| Compound | Symmetry | Case | Method | Remark | Result |
|---|---|---|---|---|---|
| HfZrO4 | Pc | W on Hf's site next to Y on Zr's site, an ordered alloy, in its lowest form at each charge | DD-r2SCAN | the supercell may bias an open shell's anisotropy; not checked against measurements | lowest principal elastic dipole moment at charge -1 and EF = Ev (positive sign: defect expands the lattice) 2.0 eV; elastic dipole tensor, middle principal component, q = -1, EF at VBM, positive if the defect expands the lattice 6.7 eV; most positive principal value of the elastic dipole tensor for charge state -1, Fermi level pinned at the VBM (positive for an expansive defect) 10.4 eV |
| (-111) HfF4 surface | - | reaction HfH3* + F* + H2(g) → HfH4* + HF(g) at a top Hf atom (originally bonded to 6 F), 1.78 nm² cell | HSE06-D3(BJ)//r2SCAN+rVV10 | not checked against measurements | reaction energy of the ligand uptake step 1.95 eV |
| β-Si3N4 | P6_3/m, hexagonal | Nb_Si | G0W0@r2SCAN + r2SCAN relaxation energies | less sure for a partly filled d or f shell; a charge may not be stable; an unsure finite-size correction; the carriers may be the host's own; the host's gap may be too narrow; not converged with the cell's size; not checked against measurements | E(3-/4-) - E_VBM 5.92 eV |
| first intermediate (INT1) of the Ge(OH)3-OGe(OH)3 + HF2⁻ reaction in water (Ge–O bond cleavage, cluster model of GeO2) | - | 1 further explicit water, etchant at 1 mol/L, associative path; at this point: adduct | ωB97M-V/SMD//B3LYP-D4 | - | WBI of the Ge–O bond to the leaving group 0.52; IAO charge on the central Ge atom 1.77 e; IAO charge on the leaving O -0.92 e; Wiberg bond index of the newly formed Ge–F bond 0.48 |
| missing As atom near the interface of a HfO2 film on GaAs(110) | - | 3.1 Å into the GaAs from interface 1, the upper (110) face of GaAs against HfO2, at a site bonded to 4 Ga | HSE06 | one site in one model; the defect moves or rebonds away from this site; not converged with the cell's size; this method missed its lab check | effective correlation energy U (negative for negative-U behavior), charge state -2 -0.49 eV |
| dicobalt hexacarbonyl tert-butylacetylene adsorbed on Ge(100)-(2×1), with one Cl on each dimer atom | - | coverage 0.78 per nm², intact | r2SCAN+rVV10 | - | closest-contact distance between adsorbate H and surface Cl atoms not bonded to each other 2.85 Å |
| cleavage of the Si–Ge bond by aqueous F⁻ in the Si(GeH3)(OH)2-GeH3 cluster model of SiGe | - | 6 further explicit waters, etchant at 1 mol/L, associative path | r2SCAN-D4/SMD//B3LYP-D4 | this method missed its lab check | Gibbs energy ΔG of the post-reactive complex relative to the reactants at infinite separation (25 °C) -75.5 kJ mol⁻¹ |
| baddeleyite-type HfO2 | - | nearest-neighbor Ba_Hf–F_O pair, on the O site with 3 Hf neighbours at a mean 2.08 Å, net spin 0 μB at charge +1 and 1 μB at charge 0 | HSE06 | one charge is never the lowest (negative U); such energies were too low in their lab check | vertical transition energy for radiative electron capture, initial charge state +1 0.24 eV |